We ran rev-vdW-DF2 on substitutional Hf at a site 4.6 Å below the Mo(100) surface and found that its height of Hf above the clean surface's top atoms is -4.58 Å, its displacement of Hf from the lattice site is 0.02 Å, its distance from Hf to the nearest Mo is 2.76 Å, its Bader charge of Hf is 1.01 e and its largest displacement of a host atom is 0.06 Å.